At the PBEsol + Landauer transport level, the Si-decorated (21-31) twin boundary of hcp-Ru (taking the place of ruthenium atoms, 1.07 solute atoms per square nanometre) (remark: the same calculation in r2SCAN missed its lab check on pure metals' clean boundaries; may not be converged) shows a change in specific resistance relative to the clean grain boundary of 0.078 fΩ m², a Sharvin-corrected specific resistance of 0.845 fΩ m², a mean electron reflectance of 56.1 % and an area-normalised Landauer conductance, G/A of 0.6637 ×10¹⁵ S/m².
According to PBEsol+SOC + Landauer transport, H at the Σ = 5 (310)[001] symmetric tilt grain boundary in bcc W (interstitial solute, areal density 6.3 nm⁻²) (remark: the same calculation in r2SCAN missed its lab check on pure metals' clean boundaries; the functionals differ widely on the added resistance; may not be converged) has a change in specific resistance relative to the clean grain boundary of 0.050 fΩ m², a Sharvin-corrected specific resistance of 1.29 fΩ m², a mean electron reflectance of 51.0 % and an area-normalised Landauer conductance, G/A of 0.3947 ×10¹⁵ S/m².
At the PBEsol + Landauer transport level, Ni substituting for Al at the Σ5 (310)[001] symmetric tilt grain boundary in θ-CuAl2 (1.1 at/nm² of solute) (remark: the same calculation in r2SCAN missed its lab check on pure metals' clean boundaries; may include another fault beside the boundary; may not be converged) shows a change in specific resistance relative to the clean grain boundary of 0.075 fΩ m², a Sharvin-corrected specific resistance of 0.522 fΩ m², a mean electron reflectance of 33.3 % and an area-normalised Landauer conductance, G/A of 0.6380 ×10¹⁵ S/m².
At the PBEsol + Landauer transport level, Sc at the (221)[1-10] Σ9 STGB of bcc Mo (taking the place of molybdenum atoms, 3.36 solute atoms per square nanometre) (remark: the same calculation in r2SCAN missed its lab check on pure metals' clean boundaries; may not be converged) shows a change in specific resistance relative to the clean grain boundary of 0.136 fΩ m², a Sharvin-corrected specific resistance of 0.982 fΩ m², a mean electron reflectance of 54.9 % and an area-normalised Landauer conductance, G/A of 0.5588 ×10¹⁵ S/m².
At the r2SCAN + Landauer transport level, a symmetric Σ9 (221)[1-10] tilt boundary with Ru-for-Ni substitution in NiAl (CsCl prototype) (1.35 at/nm² of solute) (remark: this method missed its lab check on pure metals' clean boundaries; a lower structure may exist; the solute hardly binds there; the solute's site lies off the boundary plane; may not be converged) shows a change in specific resistance relative to the clean grain boundary of -0.020 fΩ m², a Sharvin-corrected specific resistance of 1.10 fΩ m², a mean electron reflectance of 53.7 % and an area-normalised Landauer conductance, G/A of 0.4905 ×10¹⁵ S/m².
At the PBEsol + Landauer transport level, Sc at the Σ3 (111)[1-10] symmetric tilt grain boundary (coherent twin) in fcc Cu (substituting for Cu, 3.01 solute atoms per nm²) (remark: the same calculation in r2SCAN missed its lab check on pure metals' clean boundaries; the solute hardly binds there; the solute's site lies off the boundary plane; may not be converged) shows a change in specific resistance relative to the clean grain boundary of 0.254 fΩ m², a Sharvin-corrected specific resistance of 0.280 fΩ m², a mean electron reflectance of 23.8 % and an area-normalised Landauer conductance, G/A of 0.8486 ×10¹⁵ S/m².
According to PBEsol + Landauer transport, H at the symmetric Σ9 (114)[1-10] tilt GB in Ir (fcc) (interstitial solute, areal density 3.19 nm⁻²) (remark: the same calculation in r2SCAN missed its lab check on pure metals' clean boundaries; a lower structure may exist; may not be converged) has a change in specific resistance relative to the clean grain boundary of -0.041 fΩ m², a Sharvin-corrected specific resistance of 0.503 fΩ m², a mean electron reflectance of 50.9 % and an area-normalised Landauer conductance, G/A of 1.013 ×10¹⁵ S/m².
At the r2SCAN + Landauer transport level, substitutional Ru on Al sites at the Σ5 (310)[001] STGB in L1₂ Al3Sc (1.89 at/nm² of solute) (remark: this method missed its lab check on pure metals' clean boundaries; may not be converged) shows a change in specific resistance relative to the clean grain boundary of -0.12 fΩ m², a Sharvin-corrected specific resistance of 1.68 fΩ m², a mean electron reflectance of 49.2 % and an area-normalised Landauer conductance, G/A of 0.2937 ×10¹⁵ S/m².
According to r2SCAN + Landauer transport, Mn at the symmetric Σ9 (114)[1-10] tilt GB in Rh (fcc) (taking the place of rhodium atoms, 3.26 solute atoms per square nanometre) (remark: this method missed its lab check on pure metals' clean boundaries; what a magnetic solute adds depends strongly on the functional; may not be converged) has a change in specific resistance relative to the clean grain boundary of 0.163 fΩ m², a Sharvin-corrected specific resistance of 0.572 fΩ m², a mean electron reflectance of 57.5 % and an area-normalised Landauer conductance, G/A of 1.006 ×10¹⁵ S/m².
According to r2SCAN + Landauer transport, a symmetric Σ9 (221)[1-10] tilt boundary with Ni-for-Al substitution in RuAl (CsCl prototype) (1.25 at/nm² of solute) (remark: this method missed its lab check on pure metals' clean boundaries; may not be converged) has a change in specific resistance relative to the clean grain boundary of 0.151 fΩ m², a Sharvin-corrected specific resistance of 1.00 fΩ m², a mean electron reflectance of 58.0 % and an area-normalised Landauer conductance, G/A of 0.5792 ×10¹⁵ S/m².
At the PBEsol + Landauer transport level, Ru substituted for Si at the (113) twin boundary in TiSi2 (C54 structure) (solute loading 1.4 atoms nm⁻², a the shortest axis, c the longest) (remark: the same calculation in r2SCAN missed its lab check on pure metals' clean boundaries; the solute changed the boundary's structure; may not be converged) shows a change in specific resistance relative to the clean grain boundary of 0.22 fΩ m², a Sharvin-corrected specific resistance of 1.88 fΩ m², a mean electron reflectance of 53.0 % and an area-normalised Landauer conductance, G/A of 0.2820 ×10¹⁵ S/m².